Simulation summary

formula & space group & system & functional & result \\
\hline
tetragonal BaZnBiAs(1 1 4) surface & I4/mmm & - & r²SCAN+rVV10 & work function Φ 3.22 eV \\
triclinic Hf3SnO8 & P-1 & - & r²SCAN+rVV10 & modulus of rigidity (G) 81 GPa; Young's modulus E 215 GPa \\
rhombohedral Sc5Zr3N8 & R-3m & Fe at an interstitial site & r²SCAN & Fe binding energy (one added atom) -6.69 eV; relaxation volume Ω_rel of an interstitial iron atom 14.7 Å³; change in the cell's net magnetic moment due to a single iron interstitial 0.98 μB \\
B2 W0.5Mo0.5 & - & - & r²SCAN & modulus of rigidity (G) 143 GPa; Young's modulus E 371 GPa \\
orthorhombic lithium tetrathioantimonate & Pmn2_1 & - & r²SCAN & density 2.56 g/cm3; E_hull (compound itself excluded from the hull) -30 meV/atom; energy of cohesion 3.38 eV per atom \\
cubic titanium trialuminide(2 2 1) surface & - & - & r²SCAN & work function Φ 4.25 eV \\
monoclinic InSbSe & Pm & - & HSE & computed direct band gap 1.73 eV; computed band gap in the presence of spin-orbit coupling 1.15 eV \\
monoclinic Sb(BF4)F4 & P2_1/c & - & r²SCAN & ion-clamped dielectric constant (r²SCAN) 2.04 \\
rhombohedral Ca2Zr7O16 & R-3 & - & r²SCAN & modulus of rigidity (G) 92 GPa; Young's modulus E 237 GPa \\
orthorhombic Be2GeSiN4 & Pmn2_1 & start: r²SCAN & GW (G0W0 from r²SCAN) & computed VBM–CBM gap 6.55 eV \\
trigonal Co2PdTe6 & P-31m & - & r²SCAN+rVV10 & atomic volume 23.1 Å3/atom \\
BaNiTeO6 & P312 & - & r²SCANh & net magnetization 0.00 μ_B/atom \\